{"compound": "silicon diffusion along the Σ5 (310)[001] symmetric tilt grain boundary in fcc rhodium", "method": "DFT (r2SCAN)", "remark": "this method missed its lab check", "energy barrier for migration along [001] of the pair formed by Si on a Rh site and a Rh vacancy [eV]": 0.84, "energy barrier for migration along [1-30] of the pair formed by Si on a Rh site and a Rh vacancy [eV]": 0.95}